{"formula": "amorphous Y0.9Hf0.1O1.55 on InAs", "xc": "DFT (r2SCAN)", "remark": "a learned potential made the glass; this method failed its lab check", "insulator density [g/cm³]": 5.398, "insulator's optical permittivity": 3.821}
{"formula": "4H-SiC/amorphous Al0.5Ti0.5O1.5N0.17 interface", "xc": "DFT (r2SCAN)", "remark": "a learned potential made the glass", "insulator density [g/cm³]": 3.185, "insulator's optical permittivity": 3.924}
{"formula": "4H-SiC/amorphous Zr0.8Ho0.2O1.9 interface", "xc": "DFT (r2SCAN)", "remark": "a learned potential made the glass", "insulator density [g/cm³]": 5.993, "insulator's optical permittivity": 4.384}
{"formula": "Si/amorphous Al0.6Zr0.4O1.7 interface", "xc": "DFT (r2SCAN)", "remark": "a learned potential made the glass; this method failed its lab check", "insulator density [g/cm³]": 4.009, "insulator's optical permittivity": 3.429}
{"formula": "amorphous Ga0.8Al0.2O1.5 on monolayer MoTe2", "xc": "DFT (r2SCAN)", "remark": "a learned potential made the glass; this method failed its lab check", "insulator density [g/cm³]": 4.537, "insulator's optical permittivity": 3.220}
{"formula": "GaSb/amorphous Ga2O3 interface", "xc": "DFT (r2SCAN)", "remark": "a learned potential made the glass; this method failed its lab check", "insulator density [g/cm³]": 4.987, "insulator's optical permittivity": 3.396}
{"formula": "Si/amorphous SiO0.8N0.8 interface", "xc": "DFT (r2SCAN)", "remark": "a learned potential made the glass; this method failed its lab check", "insulator density [g/cm³]": 2.489, "insulator's optical permittivity": 2.884}
{"formula": "GaN/amorphous Zn0.8Hf0.2O1.2 interface", "xc": "DFT (r2SCAN)", "remark": "a learned potential made the glass", "insulator density [g/cm³]": 6.319, "insulator's optical permittivity": 3.960}
{"formula": "Si/amorphous Al0.6Hf0.4O1.7 interface", "xc": "DFT (r2SCAN)", "remark": "a learned potential made the glass; this method failed its lab check", "insulator density [g/cm³]": 5.740, "insulator's optical permittivity": 3.253}
{"formula": "amorphous B0.6Ga0.4O1.5 on monolayer MoS2", "xc": "DFT (r2SCAN)", "remark": "a learned potential made the glass; this method failed its lab check", "insulator density [g/cm³]": 2.919, "insulator's optical permittivity": 2.429}
{"formula": "amorphous Zr0.6Ta0.4O2.2 on GaN", "xc": "DFT (r2SCAN)", "remark": "a learned potential made the glass", "insulator density [g/cm³]": 6.097, "insulator's optical permittivity": 4.300}
{"formula": "InSb/amorphous Hf0.9Mg0.1O1.9 interface", "xc": "DFT (r2SCAN)", "remark": "a learned potential made the glass; this method failed its lab check", "insulator density [g/cm³]": 8.674, "insulator's optical permittivity": 4.077}
{"formula": "GaN/amorphous Hf0.9Sr0.1O1.16N0.5 interface", "xc": "DFT (r2SCAN)", "remark": "a learned potential made the glass", "insulator density [g/cm³]": 8.810, "insulator's optical permittivity": 4.774}
{"formula": "4H-SiC/amorphous Ge0.7Hf0.3O2 interface", "xc": "DFT (r2SCAN)", "remark": "a learned potential made the glass", "insulator density [g/cm³]": 4.698, "insulator's optical permittivity": 2.821}
{"formula": "4H-SiC/amorphous Nd0.9La0.1O1.5 interface", "xc": "DFT (r2SCAN)", "remark": "a learned potential made the glass", "insulator density [g/cm³]": 6.511, "insulator's optical permittivity": 4.153}
{"formula": "monolayer MoS2/amorphous Tm0.8Ta0.2O1.7 interface", "xc": "DFT (r2SCAN)", "remark": "a learned potential made the glass; this method failed its lab check", "insulator density [g/cm³]": 9.085, "insulator's optical permittivity": 3.958}
{"formula": "Si/amorphous Si0.6Mg0.4O1.6 interface", "xc": "DFT (r2SCAN)", "remark": "a learned potential made the glass; this method failed its lab check", "insulator density [g/cm³]": 2.463, "insulator's optical permittivity": 2.311}
{"formula": "GaN/amorphous Zr0.6Si0.4O2 interface", "xc": "DFT (r2SCAN)", "remark": "a learned potential made the glass", "insulator density [g/cm³]": 3.829, "insulator's optical permittivity": 3.316}
{"formula": "4H-SiC/amorphous La0.6Al0.4O0.91N0.39 interface", "xc": "DFT (r2SCAN)", "remark": "a learned potential made the glass", "insulator density [g/cm³]": 5.128, "insulator's optical permittivity": 4.315}
{"formula": "GaN/amorphous Be0.5Lu0.5O1.07N0.12 interface", "xc": "DFT (r2SCAN)", "remark": "a learned potential made the glass", "insulator density [g/cm³]": 7.385, "insulator's optical permittivity": 3.603}
{"formula": "monolayer MoSe2/amorphous Dy0.6Al0.4O0.91N0.39 interface", "xc": "DFT (r2SCAN)", "remark": "a learned potential made the glass; this method failed its lab check", "insulator density [g/cm³]": 6.640, "insulator's optical permittivity": 4.126}
{"formula": "Si/amorphous Al0.6Nd0.4O1.5 interface", "xc": "DFT (r2SCAN)", "remark": "a learned potential made the glass; this method failed its lab check", "insulator density [g/cm³]": 4.710, "insulator's optical permittivity": 3.250}
{"formula": "amorphous B0.9Y0.1O0.91N0.39 on GaN", "xc": "DFT (r2SCAN)", "remark": "a learned potential made the glass", "insulator density [g/cm³]": 2.223, "insulator's optical permittivity": 2.643}
{"formula": "Si3Ge/amorphous Zn0.6Al0.4O1.2 interface", "xc": "DFT (r2SCAN)", "remark": "a learned potential made the glass; this method failed its lab check", "insulator density [g/cm³]": 4.020, "insulator's optical permittivity": 3.100}
{"formula": "Ge/amorphous Zn0.7Be0.3O0.61N0.26 interface", "xc": "DFT (r2SCAN)", "remark": "a learned potential made the glass; this method failed its lab check", "insulator density [g/cm³]": 4.438, "insulator's optical permittivity": 4.225}
{"formula": "4H-SiC/amorphous Ba0.6Hf0.4O1.4 interface", "xc": "DFT (r2SCAN)", "remark": "a learned potential made the glass", "insulator density [g/cm³]": 6.249, "insulator's optical permittivity": 3.416}
{"formula": "monolayer MoS2/amorphous Ca0.8La0.2O0.94N0.1 interface", "xc": "DFT (r2SCAN)", "remark": "a learned potential made the glass; this method failed its lab check", "insulator density [g/cm³]": 3.583, "insulator's optical permittivity": 4.073}
{"formula": "InAs/amorphous Be0.7Mg0.3O0.73N0.18 interface", "xc": "DFT (r2SCAN)", "remark": "a learned potential made the glass; this method failed its lab check", "insulator density [g/cm³]": 2.479, "insulator's optical permittivity": 2.976}
{"formula": "GaN/amorphous Ta0.6Ga0.4O2.1 interface", "xc": "DFT (r2SCAN)", "remark": "a learned potential made the glass", "insulator density [g/cm³]": 6.001, "insulator's optical permittivity": 3.448}
{"formula": "amorphous Si0.7Ga0.3O1.13N0.48 on 4H-SiC", "xc": "DFT (r2SCAN)", "remark": "a learned potential made the glass", "insulator density [g/cm³]": 2.935, "insulator's optical permittivity": 2.753}
{"formula": "InGaP2/amorphous Hf2La2O7 interface", "xc": "DFT (r2SCAN)", "remark": "a learned potential made the glass; this method failed its lab check", "insulator density [g/cm³]": 7.391, "insulator's optical permittivity": 4.081}
{"formula": "4H-SiC/amorphous Si0.6Be0.4O1.6 interface", "xc": "DFT (r2SCAN)", "remark": "a learned potential made the glass", "insulator density [g/cm³]": 2.232, "insulator's optical permittivity": 2.231}